Task: estimate the LDA on r2SCAN geometries result for the coherent twin boundary on (111) in CdTe (space group F-43m) (a rotation twin, under 2% compressive biaxial strain in the plane) (remark: not checked against measurements).
Answer: fault energy 5.1 mJ/m²

Q: What does PBEsol on r2SCAN geometries give for the (111) intrinsic stacking fault in AlAs (space group No. 216) (under 2% compressive biaxial strain in the plane) (remark: not checked against measurements)?
A: The fault energy is 9.1 mJ/m².

Task: estimate the PBEsol on r2SCAN geometries result for the (0001) I2 intrinsic stacking fault in GaN (space group No. 186) (under 3% compressive strain along the plane's normal, counting the work against that constant stress) (remark: not checked against measurements).
Answer: fault energy 56.4 mJ/m²

Q: What does HSE06 on r2SCAN geometries give for the hexagonal stacking band of 4 layers on (111) in TeZn (space group No. 216) (both faces together) (remark: not checked against measurements)?
A: The fault energy is 36.5 mJ/m².